Simulation summary

- rock-salt SiC [Fm-3m]: PET-MAD-S 1.6 (machine-learned potential) total energy with respect to the P3m1 structure 795.8 meV atom⁻¹